Calculated properties

Within DD-PBE0 on r2SCAN+rVV10 geometries, rutile TiO2 codoped with 1 Sc_Ti and 1 F_O per 8 f.u. (lowest arrangement found, stress-free, space group Imm2) (remark: not checked against measurements) is found to have a calculated band gap Eg of 3.4 eV.
Within LC-ωPBE, a regular Si-O bond near the interface of amorphous La2O3 on amorphous SiO2 (2.7 Å into the amorphous SiO2 from interface 1, total charge 0, reaction: Si-O + a free H atom → Si• + H-O) (remark: one path at one site in one model; an end point may not be fully relaxed; may include a change elsewhere in the stack; more than one step, with one saddle converged; the path dips below its end; not checked against measurements) is found to have a back-reaction barrier, Eb,rev of 0.27 eV.
the Σ41 (338)[1-10] symmetric tilt grain boundary in bcc Ta was studied in r²SCAN (remark: this method missed its lab check; may depend on the cell's size), where its specific grain boundary energy equals 1.167 J/m^2 and its excess volume divided by interface area, δV equals 0.24 angstrom.
Within HSE, the point defect C_i in aluminium nitride (net spin 1 μB at charge +1 and 2 μB at charge 0) (remark: the spin is unsure) is found to have an ε(0/+) − Ev of 2.82 eV and an Ec − ε(0/+) of 2.78 eV.
Within ωB97M-V//ωB97X-D3(BJ), gaseous Al(CH2SiMe3)Cl2 (name: dichloro(trimethylsilylmethyl)aluminium) is found to have a VIE of 10.01 eV.
Within rev-vdW-DF2, atomic H adsorbed on Ni/Si-terminated NiSi(111) precovered with 1.9 acac per nm² (1.54 nm² cell, acac: acetylacetonate) (remark: this method missed its lab check on clean surfaces) is found to have a ΔEf (vs. H2(g)) of -0.58 eV.
Within transition-state theory on r2SCAN+rVV10, the reaction [C5H7O2]* + MoCl5 → Cl* + [C5H7O2]MoCl4* at a full inhibitor layer of acetylacetone (enol) (bound by Hacac → C5H7O2* + ½ H2; 3.3 per nm²) on bare Mo(110) (1.54 nm² cell, gas at 10 Pa) (remark: not checked against measurements; each molecule is taken to wait as the bound ion; from a constrained structure, not a true saddle; the adsorbed precursor is ionized, so this holds only at about one per cell; with estimated vibrations) is found to have an Arrhenius activation energy Ea with the adsorbed state as initial state, T = 400 °C of 1.33 eV, a log10 of the prefactor of the reaction from the adsorbed state in s⁻¹ at 400 °C of 12.0, a decadic logarithm of the rate coefficient in s⁻¹ for reaction out of the adsorbed state at 400 °C of 2.0 and a base-10 logarithm of the per-site forward rate in s⁻¹ at 400 °C, assuming no reverse reaction of 1.9.
Within RPBE, paired Ni and Si vacancies in nickel disilicide (#225) (remark: the same calculation in r2SCAN missed its lab check on diffusion in compounds; which defect holds an off-stoichiometry is unsure) is found to have a diffusion activation energy Q, E_f + Em, stoichiometric composition at 300 °C of 2.68 eV.
Within a mean-field microkinetic model on RPBE//rev-vdW-DF2 (worse than guessing on published processes), Rh thermal ALD on the Rh(111) surface with Rh(acac)3 as the precursor and Al(CH3)3 as the co-reactant (doses: 10 Pa for 2 s then 100 Pa for 10 s, with 5 s purges, acac: acetylacetonate) (remark: this model missed its lab check; the model has no sink for the precursor's carbon, so any that stays limits growth; saturation is unsure, as dense layers rebuild the surface; no growth of Rh, with solid C favoured; that may be false, as this functional puts deposition too far uphill) is found to have a net Rh loading per cycle at T = 100 °C of 0.00 atoms/nm² and a net Rh loading per cycle at T = 200 °C of 0.00 atoms/nm².
Within r2SCAN+rVV10, a N adatom on W(110) (remark: not checked against measurements) is found to have an adatom adsorption energy, E_ads = E(slab+atom) − E(slab) − E(atom) of -6.976 eV.
Within r2SCAN+rVV10, a substrate-free HfO2 film 5 cation layers thick, cut parallel to the (211) plane of the antipolar Pbca crystal (indexed on a 10.0 × 5.2 × 5.0 Å cell, at +3% biaxial strain, bare) (remark: not checked against measurements) is found to have an average bond length of 2-fold coordinated O at the surface with the lower vacuum level of 2.00 angstrom, a ⟨q_Bader⟩ of O bound to 2 cations at the lower-E_vac surface of -1.27 e, an average bond length of 3-fold coordinated O at the surface with the lower vacuum level of 2.15 angstrom, a ⟨q_Bader⟩ of O bound to 3 cations at the lower-E_vac surface of -1.33 e, an average bond length of 4-fold coordinated O at the surface with the lower vacuum level of 2.21 angstrom and a ⟨q_Bader⟩ of O bound to 4 cations at the lower-E_vac surface of -1.35 e.
Within r2SCAN-D4//PBE0-D3(BJ), the gas-phase reaction WF5(NH2) → WF5 + NH2 (remark: not checked against measurements) is found to have a BDE_298 of 347.3 kJ/mol.